First-principles data

crystal, symmetry, method, remark, total magnetic moment per atom [μB/atom]
Zn2SeS, P63mc, DFT-r2SCAN, -, 0.00
Sc(SO4)Br, P4/nmm, r2SCAN+rVV10, -, 0.00
NiVF8, P2/c, r2SCAN+U, -, 0.00
K3CuZn2As3, P-62m, r2SCAN+rVV10, -, 0.00
RuVSe, F-43m, DFT-r2SCAN, -, 0.33
CsNaCdO2, C2/m, DFT-r2SCAN, -, 0.00
V2TcSi, P4122, DFT-r2SCAN, -, 0.00
LaRhPtSi, Cmcm, DFT-r2SCAN, -, 0.00
Gd5Mn2O12, C2/m, DFT-PBE, -, 1.37
Rb2RuNbO6, R-3, DFT-r2SCAN, -, 0.00
Li2MgGe5, I-42d, DFT-r2SCAN, -, 0.00
BaLa2S4, Pnma, DFT-HSE06, -, 0.00
TmCoIrB2, Fdd2, DFT-PBE, 4f moments left out, 0.00
Re7CoN2, P-6m2, DFT-r2SCAN, -, 0.00
Cs2NiI6, Fm-3m, r2SCAN+rVV10, -, 0.22
MgMnBi2, P-3m1, DFT-r2SCAN, -, 0.86